rev-vdW-DF2 gives the reaction Rh(acac)(cod)* + O* → Rh(cod)* + CH3C(O)2CHC(CH3)O* on Rh(211) (acac: acetylacetonate, cod: 1,5-cyclooctadiene) (remark: this method puts whole depositions too far uphill) a reaction energy relative to isolated adsorbed species, without coadsorbate interactions of 0.06 eV.
optB88-vdW//rev-vdW-DF2 predicts that the reaction Ru(Me-amd)2(CO)2* + H* → Ru(Me-amd)(CO)2* + HMe-amd* on Ru/Si-terminated CsCl-type RuSi(110) (HMe-amd: N,N'-dimethylacetamidine, Me-amd: N,N'-dimethylacetamidinate) (remark: this method puts whole depositions too far uphill) has a reaction energy relative to isolated adsorbed species, without coadsorbate interactions of -2.18 eV.
r2SCAN+rVV10//rev-vdW-DF2 predicts that the elementary step CH3NHCCH* → CH3NCCH* + H* on the Al/Cu-terminated θ-CuAl2(101) surface (remark: not checked against measurements) has a reaction energy relative to isolated adsorbed species, without coadsorbate interactions of -0.04 eV.
HSE06-D3(BJ)//r2SCAN+rVV10 gives the etch step (*Ge)3GeCl + Cl2(g) → (*Ge)2GeCl2 + *GeCl (Cl2 breaking the Ge-Ge back bond) on Ge(111) with a single hydrogen atom chemisorbed on each first-layer germanium atom (simulation cell of 1.25 nm²) (remark: not checked against measurements; a ligand bridges two atoms, which the equation doesn't show; other bonds change too) a product energy relative to the separated reactants of -0.36 eV.
rev-vdW-DF2//r2SCAN+rVV10 gives the etch step (*O)2Si(OH)2 + H2O(g) + H2O(g) → (*O)Si(OH)3 + *OH + H2O(g) (H2O breaking the Si-O back bond, with a second H2O as the proton's relay; once the site has reacted with 1 H2O) on a-Si2N2O slab carrying 1.7 NH2, 3.4 OH and 3.4 NH per nm² of surface (scission of the 1.65 Å bond at the Si with starting Si-O bonds of 1.61, 1.62, 1.64 and 1.65 Å, in-plane cell area 1.18 nm²) (remark: not checked against measurements; its edge-sharing tetrahedra may be unusually reactive; one patch of a glass that a learned potential made; one site of one small amorphous model; the reference surface relaxed to a lower form; the surface is metastable, as it has a lower form) a relative energy of the separated products (separated reactants = 0) of -0.75 eV and a final-state energy relative to the separated reactants (products still adsorbed) of -1.18 eV.
r2SCAN on r2SCAN+rVV10 geometries predicts that the reaction Al-O + NH3 → Al-NH2 + H-O of one molecule with one Al-O bond in amorphous Al3O3N (at one 1.78 Å bond picked for a low transition state and for a low product, with the attacked Al bonded to 4 O and 1 N, and the leaving O to 3 Al at angles of 131° and 134° to the bond) (remark: the same calculation in r2SCAN+rVV10 missed its lab check on reaction energies; a learned potential made the glass; other bonds change too; the search is unsure in glasses with a metal; the attacked bond doesn't fully break) has an E(product) − E(empty glass) − E(free molecule) of 0.36 eV.
r2SCAN+rVV10//rev-vdW-DF2 predicts that SiH2Cl2* dissociation into SiH2Cl* and Cl* on Si-terminated TaSi2(10-12) with 6.5 preadsorbed I atoms per nm² (in-plane cell area 1.53 nm²) (remark: not checked against measurements; the surface itself rearranges; an adsorbed state may be short-lived; it may split as it lands; the search may have missed a lower arrangement of the layer) has a reaction energy relative to isolated adsorbed species, without coadsorbate interactions of 1.38 eV.
HSE06-D3(BJ)//r2SCAN+rVV10 with a ωB97M-V cluster correction predicts that the reaction O-H* + O-SnI3* → (O)2SnI2* + HI (later ligand exchange; following O-H* + SnI4 → O-SnI3* + HI; the grafted Sn is bonded to one O of the surface) on amorphous SiO2 with 4.1 OH per nm² (1.45 nm² cell) (remark: not checked against measurements; one patch of a glass that a learned potential made) has an energy of the separated products relative to the initial state of 1.51 eV, a ΔE to the adsorbed products (before desorption) of 1.07 eV and a gaseous product desorption energy of 0.44 eV.
rev-vdW-DF2//r2SCAN+rVV10 predicts that the reaction C2H5* + H* → C2H6(g) (recombinative desorption) at two top atoms that face each other across a trough (Ga-C2H5 and N-H) on otherwise clean GaN(10-10) surface (A = 1.32 nm² per surface cell) (remark: not checked against measurements) has an E_rxn to fully separated products of 0.97 eV, a ΔE(ads. products), pre-desorption reaction energy of 0.67 eV and a product desorption energy of 0.31 eV.
rev-vdW-DF2 gives IrH(PF3)4* → Ir(PF3)4* + H* on Ir(111) already carrying 5.0 × 10¹⁴ O adatoms/cm² (in-plane cell area 1.61 nm²) (remark: this method puts whole depositions too far uphill; a pose with a barely broken bond is lower; an adsorbed state may be short-lived) a reaction energy relative to isolated adsorbed species, without coadsorbate interactions of 0.13 eV.
rev-vdW-DF2 gives the reaction Co(tmeda)* → Co(CH3N(CH3)CH2CHN(CH3)CH3)* + H* on Co/Si-terminated CoSi2(110) (tmeda: tetramethylethylenediamine) (remark: this method puts whole depositions too far uphill) a reaction energy relative to isolated adsorbed species, without coadsorbate interactions of -0.33 eV.
r2SCAN+rVV10//rev-vdW-DF2 predicts that the surface reaction TiCl4* + SiH3* → TiCl3* + SiH3Cl* on the mixed Si/Ti-terminated C54-TiSi2(131) surface (axes a < b < c) (remark: this method puts whole depositions too far uphill) has a reaction energy relative to isolated adsorbed species, without coadsorbate interactions of 0.20 eV.
HSE06-D3(BJ)//r2SCAN+rVV10 gives the etch step (*N)2(*NH)Zr(NH2) + HF(g) + H2O(g) → (*N)2(*NH)ZrF + H2O(g) + NH3(g) (HF replacing NH2, with H2O as the proton's relay; Zr in place of the reacting Si atom; the site also has a dative bond to *NH) on NH2/NH-terminated β-Si3N4(0001) (6.0 NH2/nm², 6.0 NH/nm²) (simulation cell of 1.50 nm²) (remark: not checked against measurements) a relative energy of the separated products (separated reactants = 0) of -1.34 eV, a final-state energy relative to the separated reactants (products still adsorbed) of -2.30 eV and a product desorption energy (total for both gas molecules) of 0.96 eV.
r2SCAN on r2SCAN+rVV10 geometries predicts that the reaction Ge-Ge + HCl → Ge-Cl + H-Ge of one molecule with one Ge-Ge bond in GeSe glass (min. found across such bonds) (remark: the same calculation in r2SCAN+rVV10 missed its lab check on reaction energies; a learned potential made the glass) has an E(product) − E(empty glass) − E(free molecule) of -0.16 eV.
ωB97M-V//r2SCAN+rVV10 predicts that the etch step *SH + *SH → *S + H2S(g) (H2S forming from SH and a neighbouring SH; once the site has reacted with 2 HCl) on bare ZnS(110) of the F4̄3m zinc-blende polymorph (surface area of 1.22 nm² per cell) (remark: not checked against measurements; other bonds change too; the initial surface may have a lower form) has a reaction energy with the adsorbed products as the final state of 0.60 eV.
RPBE//rev-vdW-DF2 gives the reaction Zr(CH3)Cp2* → ZrCp2* + CH3* on Si-terminated ZrSi2(021) (axes c < a < b) (remark: this method puts whole depositions too far uphill) a reaction energy relative to isolated adsorbed species, without coadsorbate interactions of -1.25 eV.